Computed values

With SCAN, we obtain for rutile VO2 a net magnetic moment μ of 0.33 μB per atom.